Simulation summary

Q: What does r2SCAN ΔSCF on r2SCAN+rVV10 geometries give for a surface Ru atom (bonded to H, 6 Al and 4 Ru, and to C and B of the adsorbate; 0.1 Å above the adsorbate-free surface's top heavy atom; one of 2 alike) beside intact adsorbed BMe3 on bare RuAl (110) substrate (at a coverage of 1.00/nm²) (remark: its lab check passed, but had no case like this; its calibration, in a metal, may not carry over)?
A: The Fermi-referenced Ru 3d5/2 XPS binding energy calibrated to a single measured peak is 278.86 eV.

Task: estimate the r2SCAN ΔSCF on r2SCAN+rVV10 geometries result for a surface Ru atom (bonded to 9 Ru, and to Cl of the adsorbate; 1.2 Å below the adsorbate-free surface's top heavy atom; one of 3 alike) beside reacted InCl3 (split into In (on Ru) and 3 × Cl (on Ru)) on (2×2)-O/Ru(0001) (0.25 ML, hcp hollow) (at a coverage of 0.99/nm²) (remark: its lab check passed, but had no case like this; other products may be lower).
Answer: Fermi-referenced Ru 3d5/2 XPS binding energy calibrated to a single measured peak 279.74 eV, binding energy offset of the ruthenium 3d5/2 photoemission peak from the substrate's own peak -0.25 eV, Ru 3d5/2 BE shift from the substrate line (initial-state part only) -0.21 eV and final-state (screening) contribution to the Ru 3d5/2 binding energy shift from the substrate line -0.04 eV